Simulation summary

| formula | space group | case | method | d_min(K–X) in bulk, X = any neighboring atom, charge state +1 [Å] | Löwdin charge of K in the bulk, charge state +1 [e] |
|---|---|---|---|---|---|
| Si (elemental silicon) | Fd-3m, cubic | K_i at the Frank partial (vacancy type), Burgers vector 1/3⟨111⟩, line along ⟨110⟩, fault plane (111), core structure: 5/7 ring, with every atom fourfold, one defect per 15.4 Å of line | DFT-r2SCAN | 2.59 | 0.85 |